Compound & Space group & Case & Theory & Result \\
\hline
Ti2NbVO8 & C2/m & - & LDA & cell volume per atom 10.3 Å3/atom \\
As4PI & P4mm & - & rev-vdW-DF2 & cell volume per atom 24.2 Å3/atom \\
Zn2GeHfO6 & R3 & (0001)-plane biaxial strain: +0.8% & PBEsol & cell volume per atom 10.7 Å3/atom \\
ScInN2 & Cm & -3.6% uniaxial strain parallel to [100] & PBEsol & cell volume per atom 11.8 Å3/atom \\
spinel ZnNi2O4 & - & - & PBEsol & ρ_calc 6.034 g cm⁻³; mean NN distance 1.940 Å; unit-cell edge length a 8.160 Å \\
NbW3S8 & P-6m2 & +1% uniaxial strain parallel to [0001] & PBE+D3(BJ) & average DOS within approximately ±0.4 eV of the Fermi level 0.189 states/eV per atom; total energy per atom referenced to zero strain 0.263 meV atom⁻¹; axial stress under uniaxial loading (tensile positive) 0.649 GPa \\
Cd2OTe & P3m1 & 4 GPa & PBE & unit-cell edge length a 3.942 Å; c lattice constant 7.002 Å; ρ_calc 6.492 g cm⁻³; mean NN distance 2.350 Å; minimum first-shell distance around Te 2.755 Å; distance from tellurium to the furthest atom in its first coordination sphere 2.837 Å \\
W3TaS8 & P-6m2 & - & LDA & average DOS within approximately ±0.4 eV of the Fermi level 0.174 states/eV per atom \\